Q: What does r2SCAN+rVV10 give for Cd$_2$SbAs (#29)?
A: The lattice thermal conductivity along a at 300 K by the Boltzmann equation in r2SCAN is 1.00 W/(m K), the lattice thermal conductivity along b at 300 K by the Boltzmann equation in r2SCAN is 1.25 W/(m K), the lattice thermal conductivity along c at 300 K by the Boltzmann equation in r2SCAN is 1.02 W/(m K), the free path beyond which half of the heat is carried at 300 K by the Boltzmann equation in r2SCAN is 57.7 nm, the mean lattice thermal conductivity with one isotope of each element at 300 K by the Boltzmann equation in r2SCAN is 1.09 W/(m K) and the lattice thermal conductivity in its best direction at 300 K by the Boltzmann equation in r2SCAN is 1.25 W/(m K).

Q: What does r2SCAN give for Mg$_8$ZnN$_6$ (#193)?
A: The lattice thermal conductivity along a at 300 K by the Boltzmann equation in r2SCAN is 6.09 W/(m K), the lattice thermal conductivity along b at 300 K by the Boltzmann equation in r2SCAN is 6.09 W/(m K), the lattice thermal conductivity along c at 300 K by the Boltzmann equation in r2SCAN is 8.66 W/(m K), the free path beyond which half of the heat is carried at 300 K by the Boltzmann equation in r2SCAN is 44.8 nm, the mean lattice thermal conductivity with one isotope of each element at 300 K by the Boltzmann equation in r2SCAN is 7.13 W/(m K) and the share of the heat-carrying phonons' scattering that is by four-phonon collisions at 300 K by the Boltzmann equation in r2SCAN is 4.1 %.

Q: What does r2SCAN give for Cs$_3$RbPb$_2$Si$_2$ (#112)?
A: The lattice thermal conductivity along a at 300 K by the Boltzmann equation in r2SCAN is 0.16 W/(m K), the lattice thermal conductivity along b at 300 K by the Boltzmann equation in r2SCAN is 0.16 W/(m K), the lattice thermal conductivity along c at 300 K by the Boltzmann equation in r2SCAN is 0.15 W/(m K), the free path beyond which half of the heat is carried at 300 K by the Boltzmann equation in r2SCAN is 14.6 nm, the mean lattice thermal conductivity with one isotope of each element at 300 K by the Boltzmann equation in r2SCAN is 0.16 W/(m K) and the share of the heat-carrying phonons' scattering that is by four-phonon collisions at 300 K by the Boltzmann equation in r2SCAN is 12.6 %.

Task: estimate the r2SCAN result for platinum monosulfide (#84).
Answer: lattice thermal conductivity along a at 300 K by the Boltzmann equation in r2SCAN 33.16 W/(m K), lattice thermal conductivity along b at 300 K by the Boltzmann equation in r2SCAN 33.16 W/(m K), lattice thermal conductivity along c at 300 K by the Boltzmann equation in r2SCAN 29.85 W/(m K), free path beyond which half of the heat is carried at 300 K by the Boltzmann equation in r2SCAN 151.4 nm, mean lattice thermal conductivity with one isotope of each element at 300 K by the Boltzmann equation in r2SCAN 34.64 W/(m K) and share of the heat-carrying phonons' scattering that is by four-phonon collisions at 300 K by the Boltzmann equation in r2SCAN 17.8 %

Q: What does r2SCAN give for ZrSnTe3 (R-3)?
A: The lattice thermal conductivity along a at 300 K by the Boltzmann equation in r2SCAN is 0.64 W/(m K), the lattice thermal conductivity along b at 300 K by the Boltzmann equation in r2SCAN is 0.64 W/(m K), the lattice thermal conductivity along c at 300 K by the Boltzmann equation in r2SCAN is 0.63 W/(m K), the free path beyond which half of the heat is carried at 300 K by the Boltzmann equation in r2SCAN is 8.2 nm, the mean lattice thermal conductivity with one isotope of each element at 300 K by the Boltzmann equation in r2SCAN is 0.64 W/(m K) and the share of the heat-carrying phonons' scattering that is by four-phonon collisions at 300 K by the Boltzmann equation in r2SCAN is 14.9 %.

Q: What does r2SCAN give for Ge2 Ir1 Pt1 Ta1 Ti1 (R3m, no. 160)?
A: The lattice thermal conductivity along a at 300 K by the Boltzmann equation in r2SCAN is 23.12 W/(m K), the lattice thermal conductivity along b at 300 K by the Boltzmann equation in r2SCAN is 23.12 W/(m K), the lattice thermal conductivity along c at 300 K by the Boltzmann equation in r2SCAN is 20.34 W/(m K), the free path beyond which half of the heat is carried at 300 K by the Boltzmann equation in r2SCAN is 90.4 nm, the mean lattice thermal conductivity with one isotope of each element at 300 K by the Boltzmann equation in r2SCAN is 22.70 W/(m K) and the share of the heat-carrying phonons' scattering that is by four-phonon collisions at 300 K by the Boltzmann equation in r2SCAN is 2.7 %.

Task: estimate the r2SCAN result for MgAl$_4$SiP$_6$ (#24).
Answer: lattice thermal conductivity along a at 300 K by the Boltzmann equation in r2SCAN 43.95 W/(m K), lattice thermal conductivity along b at 300 K by the Boltzmann equation in r2SCAN 46.97 W/(m K), lattice thermal conductivity along c at 300 K by the Boltzmann equation in r2SCAN 32.76 W/(m K), free path beyond which half of the heat is carried at 300 K by the Boltzmann equation in r2SCAN 211.0 nm, mean lattice thermal conductivity with one isotope of each element at 300 K by the Boltzmann equation in r2SCAN 41.81 W/(m K) and share of the heat-carrying phonons' scattering that is by four-phonon collisions at 300 K by the Boltzmann equation in r2SCAN 7.2 %

Q: What does r2SCAN+rVV10 give for InGaSeS$_2$ (#36)?
A: The lattice thermal conductivity along a at 300 K by the Boltzmann equation in r2SCAN is 6.65 W/(m K), the lattice thermal conductivity along b at 300 K by the Boltzmann equation in r2SCAN is 1.11 W/(m K), the lattice thermal conductivity along c at 300 K by the Boltzmann equation in r2SCAN is 5.91 W/(m K), the free path beyond which half of the heat is carried at 300 K by the Boltzmann equation in r2SCAN is 76.4 nm, the mean lattice thermal conductivity with one isotope of each element at 300 K by the Boltzmann equation in r2SCAN is 4.59 W/(m K) and the share of the heat-carrying phonons' scattering that is by four-phonon collisions at 300 K by the Boltzmann equation in r2SCAN is 6.0 %.

Q: What does r2SCAN+rVV10 give for BeGa$_2$GeN$_4$ (#82)?
A: The lattice thermal conductivity along a at 300 K by the Boltzmann equation in r2SCAN is 79.32 W/(m K), the lattice thermal conductivity along b at 300 K by the Boltzmann equation in r2SCAN is 79.32 W/(m K), the lattice thermal conductivity along c at 300 K by the Boltzmann equation in r2SCAN is 74.17 W/(m K), the free path beyond which half of the heat is carried at 300 K by the Boltzmann equation in r2SCAN is 230.8 nm, the mean lattice thermal conductivity with one isotope of each element at 300 K by the Boltzmann equation in r2SCAN is 88.89 W/(m K) and the share of the heat-carrying phonons' scattering that is by four-phonon collisions at 300 K by the Boltzmann equation in r2SCAN is 1.8 %.

Task: estimate the r2SCAN+rVV10 result for Se$_8$S (#5).
Answer: lattice thermal conductivity along a at 300 K by the Boltzmann equation in r2SCAN 0.85 W/(m K), lattice thermal conductivity along b at 300 K by the Boltzmann equation in r2SCAN 0.71 W/(m K), lattice thermal conductivity along c at 300 K by the Boltzmann equation in r2SCAN 3.16 W/(m K), free path beyond which half of the heat is carried at 300 K by the Boltzmann equation in r2SCAN 12.4 nm, mean lattice thermal conductivity with one isotope of each element at 300 K by the Boltzmann equation in r2SCAN 1.59 W/(m K) and share of the heat-carrying phonons' scattering that is by four-phonon collisions at 300 K by the Boltzmann equation in r2SCAN 9.1 %

Task: estimate the r2SCAN+rVV10 result for ZnGa$_2$SnP$_4$ (#7).
Answer: lattice thermal conductivity along a at 300 K by the Boltzmann equation in r2SCAN 50.86 W/(m K), lattice thermal conductivity along b at 300 K by the Boltzmann equation in r2SCAN 46.08 W/(m K), lattice thermal conductivity along c at 300 K by the Boltzmann equation in r2SCAN 46.67 W/(m K), free path beyond which half of the heat is carried at 300 K by the Boltzmann equation in r2SCAN 631.0 nm, mean lattice thermal conductivity with one isotope of each element at 300 K by the Boltzmann equation in r2SCAN 53.58 W/(m K) and share of the heat-carrying phonons' scattering that is by four-phonon collisions at 300 K by the Boltzmann equation in r2SCAN 14.8 %

Q: What does r2SCAN give for MgGaAlO$_4$ (#91)?
A: The lattice thermal conductivity along a at 300 K by the Boltzmann equation in r2SCAN is 19.61 W/(m K), the lattice thermal conductivity along b at 300 K by the Boltzmann equation in r2SCAN is 19.61 W/(m K), the lattice thermal conductivity along c at 300 K by the Boltzmann equation in r2SCAN is 22.18 W/(m K), the free path beyond which half of the heat is carried at 300 K by the Boltzmann equation in r2SCAN is 169.9 nm, the mean lattice thermal conductivity with one isotope of each element at 300 K by the Boltzmann equation in r2SCAN is 20.68 W/(m K) and the share of the heat-carrying phonons' scattering that is by four-phonon collisions at 300 K by the Boltzmann equation in r2SCAN is 2.0 %.

Q: What does r2SCAN give for rutile stannic oxide?
A: The lattice thermal conductivity along a at 300 K by the Boltzmann equation in r2SCAN is 39.24 W/(m K), the lattice thermal conductivity along b at 300 K by the Boltzmann equation in r2SCAN is 39.24 W/(m K), the lattice thermal conductivity along c at 300 K by the Boltzmann equation in r2SCAN is 59.90 W/(m K), the free path beyond which half of the heat is carried at 300 K by the Boltzmann equation in r2SCAN is 80.2 nm, the mean lattice thermal conductivity with one isotope of each element at 300 K by the Boltzmann equation in r2SCAN is 48.75 W/(m K) and the share of the heat-carrying phonons' scattering that is by four-phonon collisions at 300 K by the Boltzmann equation in r2SCAN is 3.8 %.
In experiments on it, the thermal conductivity is 55 W/(m K) (rutile, in the basal plane) and the thermal conductivity is 51.4 W/(m K) (tetragonal, single crystal, along c, 298 K, laser flash).

Task: estimate the r2SCAN+rVV10 result for AgCdInS3 (Cm).
Answer: lattice thermal conductivity along a at 300 K by the Boltzmann equation in r2SCAN 0.95 W/(m K), lattice thermal conductivity along b at 300 K by the Boltzmann equation in r2SCAN 1.50 W/(m K), lattice thermal conductivity along c at 300 K by the Boltzmann equation in r2SCAN 0.87 W/(m K), free path beyond which half of the heat is carried at 300 K by the Boltzmann equation in r2SCAN 9.2 nm, mean lattice thermal conductivity with one isotope of each element at 300 K by the Boltzmann equation in r2SCAN 1.11 W/(m K) and share of the heat-carrying phonons' scattering that is by four-phonon collisions at 300 K by the Boltzmann equation in r2SCAN 42.0 %

Q: What does r2SCAN give for MgBe$_2$Se$_3$ (#9)?
A: The lattice thermal conductivity along a at 300 K by the Boltzmann equation in r2SCAN is 20.03 W/(m K), the lattice thermal conductivity along b at 300 K by the Boltzmann equation in r2SCAN is 18.99 W/(m K), the lattice thermal conductivity along c at 300 K by the Boltzmann equation in r2SCAN is 19.29 W/(m K), the free path beyond which half of the heat is carried at 300 K by the Boltzmann equation in r2SCAN is 153.3 nm, the mean lattice thermal conductivity with one isotope of each element at 300 K by the Boltzmann equation in r2SCAN is 21.54 W/(m K) and the share of the heat-carrying phonons' scattering that is by four-phonon collisions at 300 K by the Boltzmann equation in r2SCAN is 6.3 %.

Task: estimate the r2SCAN result for NdZnPO (#166).
Answer: lattice thermal conductivity along a at 300 K by the Boltzmann equation in r2SCAN 11.20 W/(m K), lattice thermal conductivity along b at 300 K by the Boltzmann equation in r2SCAN 11.20 W/(m K), lattice thermal conductivity along c at 300 K by the Boltzmann equation in r2SCAN 6.23 W/(m K), free path beyond which half of the heat is carried at 300 K by the Boltzmann equation in r2SCAN 88.2 nm, mean lattice thermal conductivity with one isotope of each element at 300 K by the Boltzmann equation in r2SCAN 9.84 W/(m K) and share of the heat-carrying phonons' scattering that is by four-phonon collisions at 300 K by the Boltzmann equation in r2SCAN 6.6 %

Q: What does r2SCAN+rVV10 give for Fe2VSe3 (P21/m) (remark: without scattering by spins)?
A: The lattice thermal conductivity along a at 300 K by the Boltzmann equation in r2SCAN is 2.77 W/(m K), the lattice thermal conductivity along b at 300 K by the Boltzmann equation in r2SCAN is 8.55 W/(m K), the lattice thermal conductivity along c at 300 K by the Boltzmann equation in r2SCAN is 4.73 W/(m K), the mean lattice thermal conductivity with one isotope of each element at 300 K by the Boltzmann equation in r2SCAN is 5.74 W/(m K) and the lattice thermal conductivity in its best direction at 300 K by the Boltzmann equation in r2SCAN is 8.55 W/(m K).

Q: What does r2SCAN+rVV10 give for CuGaGe$_2$P$_4$ (#7)?
A: The lattice thermal conductivity along a at 300 K by the Boltzmann equation in r2SCAN is 49.06 W/(m K), the lattice thermal conductivity along b at 300 K by the Boltzmann equation in r2SCAN is 50.36 W/(m K), the lattice thermal conductivity along c at 300 K by the Boltzmann equation in r2SCAN is 46.85 W/(m K), the free path beyond which half of the heat is carried at 300 K by the Boltzmann equation in r2SCAN is 414.7 nm, the mean lattice thermal conductivity with one isotope of each element at 300 K by the Boltzmann equation in r2SCAN is 52.77 W/(m K) and the share of the heat-carrying phonons' scattering that is by four-phonon collisions at 300 K by the Boltzmann equation in r2SCAN is 9.8 %.

Task: estimate the r2SCAN+rVV10 result for GaAlSb2 (I-42d).
Answer: lattice thermal conductivity along a at 300 K by the Boltzmann equation in r2SCAN 42.52 W/(m K), lattice thermal conductivity along b at 300 K by the Boltzmann equation in r2SCAN 42.52 W/(m K), lattice thermal conductivity along c at 300 K by the Boltzmann equation in r2SCAN 40.04 W/(m K), free path beyond which half of the heat is carried at 300 K by the Boltzmann equation in r2SCAN 1259.1 nm, mean lattice thermal conductivity with one isotope of each element at 300 K by the Boltzmann equation in r2SCAN 42.58 W/(m K) and share of the heat-carrying phonons' scattering that is by four-phonon collisions at 300 K by the Boltzmann equation in r2SCAN 18.8 %

Task: estimate the r2SCAN+rVV10 result for HgZnSe$_2$ (#33).
Answer: lattice thermal conductivity along a at 300 K by the Boltzmann equation in r2SCAN 0.76 W/(m K), lattice thermal conductivity along b at 300 K by the Boltzmann equation in r2SCAN 0.78 W/(m K), lattice thermal conductivity along c at 300 K by the Boltzmann equation in r2SCAN 0.73 W/(m K), free path beyond which half of the heat is carried at 300 K by the Boltzmann equation in r2SCAN 12.1 nm, mean lattice thermal conductivity with one isotope of each element at 300 K by the Boltzmann equation in r2SCAN 0.76 W/(m K) and share of the heat-carrying phonons' scattering that is by four-phonon collisions at 300 K by the Boltzmann equation in r2SCAN 30.1 %

Task: estimate the r2SCAN result for LaOS (#64).
Answer: lattice thermal conductivity along a at 300 K by the Boltzmann equation in r2SCAN 3.84 W/(m K), lattice thermal conductivity along b at 300 K by the Boltzmann equation in r2SCAN 7.05 W/(m K), lattice thermal conductivity along c at 300 K by the Boltzmann equation in r2SCAN 6.93 W/(m K), free path beyond which half of the heat is carried at 300 K by the Boltzmann equation in r2SCAN 30.9 nm, mean lattice thermal conductivity with one isotope of each element at 300 K by the Boltzmann equation in r2SCAN 5.95 W/(m K) and share of the heat-carrying phonons' scattering that is by four-phonon collisions at 300 K by the Boltzmann equation in r2SCAN 5.1 %

Task: estimate the r2SCAN+rVV10 result for SnGeTe2 (R3m).
Answer: lattice thermal conductivity along a at 300 K by the Boltzmann equation in r2SCAN 4.61 W/(m K), lattice thermal conductivity along b at 300 K by the Boltzmann equation in r2SCAN 4.61 W/(m K), lattice thermal conductivity along c at 300 K by the Boltzmann equation in r2SCAN 0.62 W/(m K), free path beyond which half of the heat is carried at 300 K by the Boltzmann equation in r2SCAN 34.1 nm, mean lattice thermal conductivity with one isotope of each element at 300 K by the Boltzmann equation in r2SCAN 3.34 W/(m K) and share of the heat-carrying phonons' scattering that is by four-phonon collisions at 300 K by the Boltzmann equation in r2SCAN 9.0 %

Q: What does r2SCAN give for cation-ordered wurtzite Zn$_3$WN$_4$?
A: The lattice thermal conductivity along a at 300 K by the Boltzmann equation in r2SCAN is 36.89 W/(m K), the lattice thermal conductivity along b at 300 K by the Boltzmann equation in r2SCAN is 33.02 W/(m K), the lattice thermal conductivity along c at 300 K by the Boltzmann equation in r2SCAN is 41.08 W/(m K), the free path beyond which half of the heat is carried at 300 K by the Boltzmann equation in r2SCAN is 208.7 nm, the mean lattice thermal conductivity with one isotope of each element at 300 K by the Boltzmann equation in r2SCAN is 41.97 W/(m K) and the share of the heat-carrying phonons' scattering that is by four-phonon collisions at 300 K by the Boltzmann equation in r2SCAN is 8.5 %.

Q: What does r2SCAN give for PtSe (P42/mmc)?
A: The lattice thermal conductivity along a at 300 K by the Boltzmann equation in r2SCAN is 39.62 W/(m K), the lattice thermal conductivity along b at 300 K by the Boltzmann equation in r2SCAN is 39.62 W/(m K), the lattice thermal conductivity along c at 300 K by the Boltzmann equation in r2SCAN is 34.49 W/(m K), the free path beyond which half of the heat is carried at 300 K by the Boltzmann equation in r2SCAN is 180.0 nm, the mean lattice thermal conductivity with one isotope of each element at 300 K by the Boltzmann equation in r2SCAN is 38.91 W/(m K) and the share of the heat-carrying phonons' scattering that is by four-phonon collisions at 300 K by the Boltzmann equation in r2SCAN is 8.8 %.

Q: What does r2SCAN give for Mg$_{14}$CdZnO$_{16}$ (#123)?
A: The lattice thermal conductivity along a at 300 K by the Boltzmann equation in r2SCAN is 15.61 W/(m K), the lattice thermal conductivity along b at 300 K by the Boltzmann equation in r2SCAN is 15.61 W/(m K), the lattice thermal conductivity along c at 300 K by the Boltzmann equation in r2SCAN is 16.05 W/(m K), the free path beyond which half of the heat is carried at 300 K by the Boltzmann equation in r2SCAN is 163.2 nm, the mean lattice thermal conductivity with one isotope of each element at 300 K by the Boltzmann equation in r2SCAN is 16.25 W/(m K) and the share of the heat-carrying phonons' scattering that is by four-phonon collisions at 300 K by the Boltzmann equation in r2SCAN is 4.3 %.

Q: What does r2SCAN give for MgGa$_2$SiN$_4$ (#121)?
A: The lattice thermal conductivity along a at 300 K by the Boltzmann equation in r2SCAN is 89.00 W/(m K), the lattice thermal conductivity along b at 300 K by the Boltzmann equation in r2SCAN is 89.00 W/(m K), the lattice thermal conductivity along c at 300 K by the Boltzmann equation in r2SCAN is 80.95 W/(m K), the free path beyond which half of the heat is carried at 300 K by the Boltzmann equation in r2SCAN is 297.0 nm, the mean lattice thermal conductivity with one isotope of each element at 300 K by the Boltzmann equation in r2SCAN is 92.23 W/(m K) and the share of the heat-carrying phonons' scattering that is by four-phonon collisions at 300 K by the Boltzmann equation in r2SCAN is 2.0 %.

Q: What does r2SCAN+rVV10 give for CuCdAuSiTe$_4$ (#7)?
A: The lattice thermal conductivity along a at 300 K by the Boltzmann equation in r2SCAN is 0.54 W/(m K), the lattice thermal conductivity along b at 300 K by the Boltzmann equation in r2SCAN is 0.33 W/(m K), the lattice thermal conductivity along c at 300 K by the Boltzmann equation in r2SCAN is 0.39 W/(m K), the free path beyond which half of the heat is carried at 300 K by the Boltzmann equation in r2SCAN is 19.0 nm, the mean lattice thermal conductivity with one isotope of each element at 300 K by the Boltzmann equation in r2SCAN is 0.43 W/(m K) and the share of the heat-carrying phonons' scattering that is by four-phonon collisions at 300 K by the Boltzmann equation in r2SCAN is 29.7 %.

Q: What does r2SCAN+rVV10 give for Sb2OSe2 (C2/m)?
A: The lattice thermal conductivity along a at 300 K by the Boltzmann equation in r2SCAN is 0.90 W/(m K), the lattice thermal conductivity along b at 300 K by the Boltzmann equation in r2SCAN is 4.56 W/(m K), the lattice thermal conductivity along c at 300 K by the Boltzmann equation in r2SCAN is 1.04 W/(m K), the free path beyond which half of the heat is carried at 300 K by the Boltzmann equation in r2SCAN is 14.4 nm, the mean lattice thermal conductivity with one isotope of each element at 300 K by the Boltzmann equation in r2SCAN is 2.16 W/(m K) and the share of the heat-carrying phonons' scattering that is by four-phonon collisions at 300 K by the Boltzmann equation in r2SCAN is 11.9 %.

Task: estimate the r2SCAN result for NaSrLaZn$_3$O$_6$ (#19).
Answer: lattice thermal conductivity along a at 300 K by the Boltzmann equation in r2SCAN 2.51 W/(m K), lattice thermal conductivity along b at 300 K by the Boltzmann equation in r2SCAN 2.34 W/(m K), lattice thermal conductivity along c at 300 K by the Boltzmann equation in r2SCAN 1.99 W/(m K), free path beyond which half of the heat is carried at 300 K by the Boltzmann equation in r2SCAN 24.5 nm, mean lattice thermal conductivity with one isotope of each element at 300 K by the Boltzmann equation in r2SCAN 2.30 W/(m K) and share of the heat-carrying phonons' scattering that is by four-phonon collisions at 300 K by the Boltzmann equation in r2SCAN 9.8 %

Task: estimate the r2SCAN+rVV10 result for CdSb$_2$ (#33).
Answer: lattice thermal conductivity along a at 300 K by the Boltzmann equation in r2SCAN 2.79 W/(m K), lattice thermal conductivity along b at 300 K by the Boltzmann equation in r2SCAN 2.91 W/(m K), lattice thermal conductivity along c at 300 K by the Boltzmann equation in r2SCAN 3.19 W/(m K), free path beyond which half of the heat is carried at 300 K by the Boltzmann equation in r2SCAN 137.2 nm, mean lattice thermal conductivity with one isotope of each element at 300 K by the Boltzmann equation in r2SCAN 2.98 W/(m K) and share of the heat-carrying phonons' scattering that is by four-phonon collisions at 300 K by the Boltzmann equation in r2SCAN 15.2 %

Q: What does r2SCAN+rVV10 give for Cu$_2$ZnSnTe$_2$Se$_2$ (#5) (remark: without scattering by electrons)?
A: The lattice thermal conductivity along a at 300 K by the Boltzmann equation in r2SCAN is 6.80 W/(m K), the lattice thermal conductivity along b at 300 K by the Boltzmann equation in r2SCAN is 7.09 W/(m K), the lattice thermal conductivity along c at 300 K by the Boltzmann equation in r2SCAN is 7.21 W/(m K), the mean lattice thermal conductivity with one isotope of each element at 300 K by the Boltzmann equation in r2SCAN is 7.05 W/(m K) and the lattice thermal conductivity in its best direction at 300 K by the Boltzmann equation in r2SCAN is 7.25 W/(m K).

Q: What does r2SCAN give for CaCoN (#131) (remark: without scattering by spins)?
A: The lattice thermal conductivity along a at 300 K by the Boltzmann equation in r2SCAN is 29.19 W/(m K), the lattice thermal conductivity along b at 300 K by the Boltzmann equation in r2SCAN is 29.19 W/(m K), the lattice thermal conductivity along c at 300 K by the Boltzmann equation in r2SCAN is 7.47 W/(m K), the mean lattice thermal conductivity with one isotope of each element at 300 K by the Boltzmann equation in r2SCAN is 22.25 W/(m K) and the lattice thermal conductivity in its best direction at 300 K by the Boltzmann equation in r2SCAN is 29.19 W/(m K).